At the LDA level, ordered Ba0.5Sr0.5PbO2 in P4/mmm shows an E_form of -2.3 eV per atom.
According to HSE06, SrYAl4 in F-43m has an E_form of -0.4 eV per atom.
According to r2SCAN+D3(BJ), ordered In0.5Ga1.5Ge2O7 in R-3m has an E_form of -1.8 eV per atom.
According to HSE06, ordered Ga0.5In0.5P0.5Sb0.5 in I2_12_12_1 has an E_form of -0.3 eV per atom.